Computed values

| Formula | Case | Theory | Remark | Electronic adsorption energy ΔE_ads, exothermic negative [eV] |
|---|---|---|---|---|
| WF6 on clean monoclinic WO3(001) | coverage 0.92 per nm², intact | rev-vdW-DF2//r2SCAN+rVV10 | not checked against measurements | -0.45 |